With HSE, we obtain for LiAl<sub>5</sub>Sb<sub>4</sub>Te<sub>2</sub> (space group C2, monoclinic) a theoretical electronic band gap of 1.9 eV.
With HSE, we obtain for Ca<sub>2</sub>Mg<sub>7</sub>NiTe<sub>9</sub> (space group R3m, rhombohedral) a theoretical electronic band gap of 0.7 eV.
Calculations on Ca<sub>8</sub>La<sub>8</sub>MnFe<sub>8</sub>Ta<sub>7</sub>O<sub>48</sub> (space group P1, triclinic) with r2SCAN+U yield a theoretical electronic band gap of 1.1 eV.
Calculations on Pt3AgSn6 (space group P-3m1) with r²SCAN yield a theoretical electronic band gap of 0.0 eV.
With r²SCAN, we obtain for Na<sub>2</sub>Li<sub>2</sub>ZnTeO<sub>6</sub> (space group Fddd, orthorhombic) a theoretical electronic band gap of 2.7 eV.
Calculations on Lu<sub>3</sub>Mg<sub>2</sub>GaGe<sub>2</sub>O<sub>12</sub> (space group I4<sub>1</sub>/acd, tetragonal) with HSE yield a theoretical electronic band gap of 5.1 eV.
Calculations on HfOSe (space group P213) with HSE yield a theoretical electronic band gap of 3.4 eV.
Calculations on cadmium sulfide (CdS) (space group P4<sub>2</sub>/mnm, tetragonal) with HSE yield a theoretical electronic band gap of 2.3 eV. As measured, CdS (P63mc) has a band gap of 2.42 eV (bulk).
With HSE, we obtain for TaVO<sub>2</sub>F<sub>6</sub> (space group Amm2, orthorhombic) a theoretical electronic band gap of 4.1 eV.
Calculations on ThNTe<sub>3</sub> (space group P4/nmm, tetragonal) with r2SCAN+rVV10 yield a theoretical electronic band gap of 0.0 eV.
With HSE, we obtain for Si9C9F (space group P-3m1) a theoretical electronic band gap of 2.2 eV.
Calculations on LuBiO<sub>4</sub> (space group P4/nbm, tetragonal) with HSE06+D3 yield a theoretical electronic band gap of 2.4 eV.